First-principles data

r2SCAN on HSE06 geometries gives the nitrogen–vacancy complex (N(C)–V(Si)) in 3C-SiC [F4̄3m] (3C polytype, charge -1, spin 1, about C3v symmetry, nucleus: Si with 4 C at 1.88 to 1.89 Å, 4.66 Å from the atom with the most spin, mean of 6 alike) an atomic spin population (Voronoi partitioning) of 0.004 electrons.

DD-PBE0 on HSE06 geometries gives a substitutional indium impurity at the hafnium site in ferroelectric orthorhombic HfO₂ (charge 0, spin 1/2, about C1 symmetry, nucleus: Hf with 7 O at 2.05 to 2.20 Å, 2.14 Å from the atom with the most spin) (remark: a lower, rearranged state exists; the electron may be partly the host's own) an atomic spin population (Voronoi partitioning) of -0.006 electrons.